binary-encounter-Bethe (BEB) theory on G0W0 levels//ωB97X-D3(BJ) run on gaseous SnO2, name: tin dioxide (remark: not checked against measurements) finished: electron-impact TICS at 12 eV = 0.145 Å², electron-impact TICS at 15 eV = 1.11 Å², electron-impact TICS at 20 eV = 2.76 Å², electron-impact TICS at 30 eV = 4.87 Å², electron-impact TICS at 50 eV = 6.69 Å², electron-impact TICS at 70 eV = 7.15 Å²
rev-vdW-DF2 run on bilayer of GaSe-type Ga2SSe (S-Ga-Ga-Se from the bottom) sliding from AbbA BaaB to AbbA CbbC stacking, bottom-up stacking notation, uppercase anions (remark: not checked against measurements; sensitive to the choice of valence shells) finished: interlayer binding energy (in AbbA CbbC stacking) = 15.64 meV/Å², Eb,slide out of AbbA CbbC stacking = 14.26 meV per unit cell, sliding barrier per area (out of AbbA CbbC stacking) = 1.208 meV/Å², per-cell sliding energy barrier out of AbbA BaaB stacking = 12.46 meV per unit cell, peak interlayer shear stress (out of AbbA CbbC stacking) = 291 MPa
DFT-r2SCAN run on aluminium nitride, complex of a magnesium-on-aluminum substitution and an aluminum vacancy defect, net spin moment: 2 μB for charge +2, 1 μB for charge +1, metastable defect configuration for charge +1 (remark: the same atoms are lower as another defect; one charge is never the lowest (negative U); such barriers missed their lab check, and real ones can be far lower) finished: classical barrier for hole capture at charge state +1 (configuration-coordinate diagram) = 0.06 eV, Marcus hole-capture barrier, q = +1 = 0.05 eV
PBEsol + non-self-consistent spin-orbit coupling on rescaled r2SCAN geometries run on Mo3Si (Pm-3n), free-standing 0.92 nm thick (100) film, 7 atomic layers, both faces Mo/Si-terminated, 300 K, current along the more conductive in-plane <100> axis (remark: not checked against measurements) finished: ballistic Landauer conductance per unit width at μ − EF = -0.2 eV = 6.84 G₀/nm, ballistic Landauer conductance per unit width at μ − EF = -0.1 eV = 7.97 G₀/nm, ballistic Landauer conductance per unit width at μ − EF = +0.1 eV = 8.51 G₀/nm, ballistic Landauer conductance per unit width at μ − EF = +0.2 eV = 8.28 G₀/nm
DFT-HSE06 run on missing O atom near the interface of a SiO2 film on GaN(1-100), interface 1, depth 2.3 Å into a-SiO2, 2 silicon neighbors (remark: one site in one model; shallow levels aren't counted) finished: equilibrium charge state with EF = E_VBM of GaN = 2 e, favored charge state under n-type-limit conditions, EF = EC of GaN = 0.00 e
DFT-r2SCAN run on zinc-blende SiGe, silver-on-silicon substitution, ordered alloy, total magnetic moment 2 μB for q = +1 and 1 μB for q = 0 (remark: the spin is unsure; such values missed their lab check) finished: energy released on relaxing charge state +1 from the equilibrium geometry of charge state 0 to its own = 0.06 eV, Huang–Rhys factor for lattice relaxation after the charge-state change 0 → +1, evaluated in charge state +1 = 4.9, effective phonon energy ħΩ in charge state +1, along the +1/0 configuration coordinate = 11 meV, energy released on relaxing charge state 0 from the equilibrium geometry of charge state +1 to its own = 0.05 eV, Huang–Rhys factor for lattice relaxation after the charge-state change +1 → 0, evaluated in charge state 0 = 3.9, effective phonon energy ħΩ in charge state 0, along the +1/0 configuration coordinate = 12 meV
r2SCAN molecular dynamics run on H-covered Si(111) (one H on each first-layer Si) after incorporating 1.7 HF units per nm² of surface, recoil ejection of H from the surface, 1.15 nm² slab at 0 K, outermost H launched along the outward normal, 1 bond to substrate Si (remark: this method missed its lab check on differences between elements' cohesive energies) finished: threshold recoil energy Eth = 4.36 eV, recoil-threshold to frozen-atom-removal energy ratio = 1.12
DFT-r2SCAN run on tetragonal iridium(IV) oxide (P42/mnm), osmium diffusing by the vacancy mechanism, on the Ir sublattice, in a pair with one Ir vacancy (remark: not checked against measurements) finished: binding energy of the solute–vacancy pair (positive values mean binding) = 0.55 eV